At the HSE06 on r2SCAN geometries level, an In atom (bonded to 6 O; 2.90 Å from the defect) at interstitial H (charge -1; as a hydroxyl; nearest metals Zn at 2.4 Å, Ga at 2.7 Å, In at 2.8 Å, In at 2.9 Å and Zn at 3.3 Å) in InGaZnO4 in the amorphous state (remark: such values missed their lab check, which had only other elements; a learned potential made the glass; metals trap two of the electrons, and in HSE06 such forms are almost never as stable as charge +1; includes a lasting rearrangement of the glass) shows a quadrupole coupling C_Q of ¹¹⁵In of 232 MHz.